a free-standing (100) film of 8 cation layers cut from tetragonal (P42/nmc) Hf0.5Zr0.5O2, indexed on a 3.6 × 3.6 × 5.2 Å cell, Hf and Zr in alternate planes, with 1 × (3 O replaced by 2 N) on each face per 37 Å² cell; r2SCAN+rVV10 (remark: not checked against measurements; it may have no barrier to the lower form; only metastable); mean bond length in cation layer 7 (counted from the face with the higher vacuum level): 2.171 Å; mean bond length in cation layer 8 (counted from the face with the higher vacuum level): 2.069 Å